Calculated properties

Calculations on the aqueous equilibrium [Hg(H2O)6]²⁺ + C3H4N2 ⇌ [Hg(C3H4N2)(H2O)5]²⁺ + H2O (ligand, in any protonation state: imidazole) with ωB97M-V/C-PCM//B3LYP-D4 with no outer waters (remark: the same calculation in ωB97M-V/SMD missed its lab check) yield a common logarithm of the equilibrium binding constant at 25 °C of 10.3.

With ωB97M-V/SMD//B3LYP-D4 with 12 explicit outer waters, we obtain for the ligand substitution [In(H2O)6]³⁺ + C5H10NO2S⁻ → [In(C5H10NO2S)(H2O)4]²⁺ + 2 H2O in water (ligand, in any protonation state: L-methioninate) (remark: this method missed its lab check; the method's mean absolute error on like measurements is 1.8 log units) a common logarithm of the equilibrium binding constant at 25 °C of 7.6 and a standard reaction Gibbs energy at 25 °C of -43.6 kJ/mol.

With r2SCAN-D4/SMD//B3LYP-D4 with 12 explicit outer waters, we obtain for the aqueous equilibrium [Ga(H2O)6]³⁺ + C2H4O7P2⁴⁻ ⇌ [Ga(C2H5O7P2)(OH)(H2O)2]⁻ + 3 H2O (ligand, in any protonation state: 1-hydroxyethane-1,1-diphosphonate) (remark: the same calculation in ωB97M-V/SMD missed its lab check; the method's mean absolute error on like measurements is 1.9 log units) a common logarithm of the equilibrium binding constant at 25 °C of 15.3.

With ωB97M-V/C-PCM//B3LYP-D4 with no outer waters, we obtain for the aqueous complexation reaction [Co(H2O)6]2+ + C2H3N3 = [Co(C2H3N3)(H2O)5]2+ + H2O (ligand, in any protonation state: 1,2,3-triazole) (remark: the same calculation in ωB97M-V/SMD missed its lab check) a common logarithm of the equilibrium binding constant at 25 °C of 1.6.